Computed values

## tetragonal MoTc4BeSi2 (I4/mcm)
DFT (r2SCAN) results
K0: 269 GPa

## orthorhombic Y3Ge7 (Cmmm)
DFT (r2SCAN) results
density ρ: 6.23 g/cm³
energy relative to the most stable decomposition products: 84 meV atom⁻¹
cohesive energy Ec: 4.49 eV per atom
density of states at the Fermi level: 0.33 per eV per atom

## CaBeSi (P63/mmc)
phonons alone in r²SCAN, at 300 K results
electronic mean free path ℓ at T = 300 K calculated with r²SCAN: 9.4 nm

## tetragonal ordered Mg0.5Zn0.5P2 (P41)
HSEsol results
E_form: -0.36 eV per atom

## orthorhombic Sr6Ge3N4(100) slab (Ccce)
DFT (PBEsol) results
ionization potential: 2.76 eV

## ZrOSe (P213)
DFT (r2SCAN) results
density ρ: 6.19 g/cm³
energy relative to the most stable decomposition products: 34 meV atom⁻¹
cohesive energy Ec: 6.31 eV per atom

## rhombohedral CuTaO3 (R-3c), element: Cu
r²SCAN+U, harmonic results
softest zone-centre optic mode frequency (r²SCAN+U, negative when imaginary): 55 1/cm
ω_max(Γ) (r2SCAN+U, no LO-TO splitting): 879 1/cm
lowest phonon frequency at cell-doubling wave vectors (r2SCAN+U, negative if imaginary): -14 1/cm
r2SCAN+U most negative phonon frequency (0 if no imaginary modes): -14 1/cm
maximum phonon frequency (r2SCAN+U): 879 1/cm

## cubic Li12MgZn12In4Ge16 (I-43m)
DFT (PBEsol) results
net magnetization: 0.00 μB per atom

## orthorhombic K2NaGaSb2 (Ibam)
r²SCAN+rVV10 results
K0: 21 GPa

## Ga7AsN8 (Cmc21), carriers: electrons
hybrid DFT (HSE06) results
remark: or more
HSE06 electron effective mass along the heaviest direction: 50 m₀

## monoclinic GdBiFe2O6 (Pm)
DFT (r2SCAN) results
net magnetization: 0.00 μB per atom

## rhombohedral YAgZnTe3 (R3m)
DFT (r2SCAN) results
K0: 47 GPa

## trigonal thallium(I) fluoride (P-3m1)
hybrid DFT (HSE06) results
in-plane ⟨mh*⟩ (HSE06): 4.05 m₀

## diamond (carbon)
DFT (r2SCAN) results
K0: 451 GPa
measured: bulk modulus = 443 GPa (diamond, 298 K)

## tetragonal Li16Cu5Al11 (P-4m2)
DFT (r2SCAN) results
net magnetization: 0.00 μB per atom

## tetragonal NiPtAl2Si2(201) slab (P-4m2), treated as non-magnetic
DFT (r2SCAN) results
surface formation energy: 1.64 J m⁻²

## cubic Na2Au (Fm-3m)
phonons alone in r²SCAN, at 300 K results
electronic mean free path ℓ at T = 300 K calculated with r²SCAN: 4.0 nm

## Ba3PbS4 (Pm-3m)
r²SCAN+rVV10 results
net magnetization: 0.00 μB per atom

## Cu4S5 (R3m)
r²SCAN+rVV10 results
plasma frequency along the a axis: 4.08 eV
unscreened plasma frequency along b: 4.08 eV
plasma energy along the c direction: 1.56 eV
maximum plasma frequency over all directions: 4.08 eV

## orthorhombic Bi2GeO5(110) slab (Cmc21)
DFT (r2SCAN) results
surface formation energy: 0.86 J m⁻²

## tetragonal Tl2Ba2Pb2Mg3Ge4S16 (I-42d)
hybrid DFT (HSE06) results
volume: 25.8 A^3/atom

## Li2CaBi2 (P-3m1)
DFT (r2SCAN) results
middle principal plasma frequency normalised by the highest: 0.56
solar absorptance of a flat surface: 50 %
visible light transmission (VLT) at 10 nm film thickness: 77 %
localised surface plasmon Q factor (−ε1/ε2) for 633 nm light: 1.02
R(633 nm): 46 %
absolute reflectance anisotropy between polarizations at 633 nm: 55 points

## rhombohedral Dy4HfMo3O14 (R-3)
r²SCAN+U results
remark: 4f moments left out; the magnetic order is undecided
net magnetization: 0.27 μB per atom

## hexagonal Cs2W3Mo3Te3Se3 (P-6)
r²SCAN+rVV10 results
net magnetization: 0.00 μB per atom

## MgV2O4 (I41/a)
r²SCAN+U, with HSE06's ε∞ results
highest zone-centre phonon wavenumber with the longitudinal-optical (LO) correction: 749 1/cm
largest principal refractive index: 2.08

## rhombohedral HfNb3O6 (R-3), temperature: 300, grain: 50, mass of: Hf, mass: 48.0
Boltzmann equation in r²SCAN, with Hf's mass set to 48 results
r2SCAN Boltzmann-transport lattice thermal conductivity κ_lat at 300 K, averaged over x, y and z, with the mass of one element artificially changed: 14.72 W/(m·K)
maximum directional κL at 300 K from the r2SCAN phonon Boltzmann transport equation with one element's mass modified: 16.30 W/(m·K)
smallest principal component of the lattice thermal conductivity tensor at 300 K from the Boltzmann transport equation with r²SCAN and a modified mass for one element: 13.94 W/(m·K)
κ_lat anisotropy ratio (max/min) at 300 K from the r2SCAN phonon BTE with mass substitution on a single element: 1.17
direction-averaged κL at 300 K without isotope scattering (r2SCAN phonon BTE, modified atomic mass for one element): 14.73 W/(m·K)
r²SCAN BTE mode-averaged phonon linewidth normalized by frequency at 300 K with mass substitution on one element: 0.86 %

## Ag2InBS4 (I-4)
hybrid DFT (HSE06) results
calculated Eg: 2.15 eV

## monoclinic ZnV4O11 (C2/m)
DFT (r2SCAN) results
calculated direct gap Eg^dir: 2.38 eV

## orthorhombic AgBiTi2O6 (Pmc21)
HSE06 with spin-orbit coupling results
overall proportion of CBM spin polarization along one axis from HSE06: 97 %
valley splitting at the valence band maximum (HSE06): 19 meV
difference between the minimum direct gap and the fundamental gap (HSE06+SOC): 0.10 eV

## CuSiP (R3m)
r²SCAN with the gap of HSE06, with independent particles results
highest principal refractive index n_max (1550 nm): 3.26

## triclinic Rb9In4As7 (P-1)
DFT (r2SCAN) results
volume: 35.5 A^3/atom

## PbAs2O6 (P63/mcm), temperature: 300
Boltzmann equation in r²SCAN results
average κL at 300 K (BTE, r2SCAN): 9.30 W/(m·K)
smallest principal value of the lattice thermal conductivity tensor at 300 K calculated with the r²SCAN functional: 4.16 W/(m·K)
r2SCAN anisotropy ratio (max/min) of the lattice thermal conductivity κL at 300 K: 2.9
mode-averaged phonon linewidth normalized by frequency at 300 K with the r2SCAN meta-GGA: 1.1 %
coherence fraction κC/(κP + κC) at 300 K from r2SCAN BTE calculations: 3.34 %